When orthorhombic ordered Zn0.5Cd0.5I2 (No. 17) is calculated with optB88-vdW, the harmonic mean of the directional hole effective masses is 0.685 m_0.
When tetragonal YNbS4 (No. 88) is calculated with DFT (PBEsol) (remark: doubtful), the harmonic mean of the directional hole effective masses is 0.866 m_0.
When AsSb3Se4Te2 (R3m) is calculated with r²SCAN+rVV10, the harmonic mean of the directional hole effective masses is 0.258 m_0.
When Cd2ICl3 (Cm) is calculated with r²SCAN+rVV10, the harmonic mean of the directional hole effective masses is 0.700 m_0.